DFT results

CdZnGeO4 (space group Pmc21) | r2SCAN+rVV10 | average volume per atom: 11.6 Å^3/atom
AlIn4N2As3 (space group R3m), same cell size and shape as Ga4AlN2As3 | HSE06 | theoretical VBM–CBM gap: 0.00 eV
CoAl4As4Se (space group R3m) | PBEsol | electronic density of states near the Fermi level (within about 0.2 eV): 0.283 states/eV per atom | spin polarisation in the vicinity of the Fermi level: 12.97 % | largest local magnetic moment (spin contribution): 1.389 μ_B
Zn2Ni2Ge (space group P-3m1) | HSE06 | theoretical VBM–CBM gap: 0.00 eV
Al2Sc2YN5 (space group Cm) | PET-OMAD-S+D3(BJ) (machine-learned potential) | Debye temperature Θ_D from the average sound velocity: 815.5 K
MgRbP (space group P4/nmm), same cell size and shape as KMgP | M05 | theoretical VBM–CBM gap: 3.39 eV
Sn4AsI5 (space group C2/m) | PBEsol | formation energy per atom: -0.53 eV/atom
MoMgO4 (space group Cmcm) | r2SCAN | bulk modulus B_0: 66 GPa
AlBAsSb (space group Pmm2), +1.5% uniaxial deformation along [001] | r2SCAN | average volume per atom: 20.9 Å^3/atom
Si5C (space group P3m1), at a pressure of 4 GPa | PBEsol (remark: without LO-TO splitting) | highest Γ-point phonon frequency: 733 cm-1
Cd6S3Se2Te (space group P-4m2) | Stillinger-Weber (force field) | lowest optical-branch frequency at the BZ center (negative for an imaginary mode): 46.47 cm-1
ScLuGe2O7 (space group C2) | r2SCAN50 | theoretical VBM–CBM gap: 9.38 eV
Ga3Ba2Si (space group P-6m2) | r2SCAN+SOC | average volume per atom: 27.8 Å^3/atom
CuAuZr2 (space group P4/mmm) | r2SCAN | theoretical VBM–CBM gap: 0.00 eV
NbSc2B6 (space group P6/mmm) | r2SCAN | bulk modulus B_0: 230 GPa
Sn2GePb5 (space group Pm) | r2SCAN | formation energy per atom: 0.16 eV/atom
H6O2ICl (space group R3m), (0001) in-plane biaxial strain of -3% | optB88-vdW (remark: doubtful: it relaxed to a cell whose proportions differ from the given one's by over 8%) | lowest optical-branch frequency at the BZ center (negative for an imaginary mode): 85.71 cm-1
K2CdO2 (space group I4/mmm) | PBEsol | theoretical VBM–CBM gap: 1.79 eV
B5P2As2Sb (space group R3m) | r2SCAN | cell length a: 3.384 Å | c-axis lattice parameter: 41.50 Å | density ρ: 4.690 g/cc | mean nearest-neighbor separation: 2.021 Å
Zn5MgSr (space group I-4m2) | LDA | electronic density of states near the Fermi level (within about 0.2 eV): 0.297 states/eV per atom
Mg2Sn2PAs3 (space group C2) | optB86b-vdW | electron effective mass: 0.07 m₀
ordered In0.25Al0.75P (space group Amm2), at a pressure of 6 GPa | r2SCAN | average volume per atom: 20.4 Å^3/atom
In2BaSe2Te2 (space group Cccm) | r2SCAN | average volume per atom: 35.9 Å^3/atom
CdSr2O3 (space group P-3m1) | PET-OMAD-S (machine-learned potential) | average volume per atom: 15.3 Å^3/atom